## Bi3Te2Se [P3m1, trigonal]
GFN1-xTB (tight binding) results
shear modulus (Hill average): 17.77 GPa
Young's modulus (Hill average): 48.77 GPa
elastic constant C11: 88.52 GPa
elastic constant C12: 49.85 GPa
elastic constant C13: 55.52 GPa
elastic constant C33: 76.00 GPa

## MgS2 [C2/m, monoclinic]
r2SCAN results
shear modulus (Hill average): 21.04 GPa
Young's modulus (Hill average): 56.91 GPa
Poisson's ratio (Hill average): 0.352
longitudinal speed of sound in a polycrystal: 6.199 km/s
transverse speed of sound in a polycrystal: 2.961 km/s
elastic Debye temperature: 362.9 K

## Cd6SSe4Te [P3m1, trigonal]
PET-OMat-S (machine-learned potential) results
shear modulus (Hill average): 15.29 GPa
Young's modulus (Hill average): 41.06 GPa
elastic constant C11: 67.98 GPa
elastic constant C12: 32.64 GPa
elastic constant C13: 28.90 GPa
elastic constant C33: 74.05 GPa

## CsCl-type MoTa, fixed WMo cell
PET-MAD-S 1.6 (machine-learned potential) results
shear modulus (Hill average): 83.43 GPa
Young's modulus (Hill average): 221.4 GPa
elastic constant C11: 356.8 GPa
elastic constant C12: 141.9 GPa
elastic constant C44: 70.40 GPa
Poisson's ratio (Hill average): 0.327

## Ti2MgS2Se2 [C2/m, monoclinic]
SevenNet-0 (machine-learned potential) results
shear modulus (Hill average): 31.23 GPa
Young's modulus (Hill average): 80.12 GPa

## MgCaAsCl [Pmm2, orthorhombic]
PET-OMat-S (machine-learned potential) results
shear modulus (Hill average): 22.85 GPa
Young's modulus (Hill average): 56.64 GPa
Poisson's ratio (Hill average): 0.239
longitudinal speed of sound in a polycrystal: 4.783 km/s
transverse speed of sound in a polycrystal: 2.800 km/s
elastic Debye temperature: 316.6 K

## 6H-GeC, initial symmetry P63mc, configuration 1
PET-MAD-S 1.6+D3(BJ) (machine-learned potential) results
shear modulus (Hill average): 151.1 GPa
Young's modulus (Hill average): 356.0 GPa
energy relative to the P3m1 structure: -1.28 meV/atom
Poisson's ratio (Hill average): 0.178
Vickers hardness (empirical estimate): 22.81 GPa
longitudinal speed of sound in a polycrystal: 8.050 km/s

## ordered CaZr0.5Ti0.5O3 [P4/mmm, tetragonal]
PBEsol results
shear modulus (Hill average): 96.46 GPa
Young's modulus (Hill average): 244.8 GPa
elastic constant C11: 301.0 GPa
elastic constant C12: 146.8 GPa
elastic constant C13: 84.82 GPa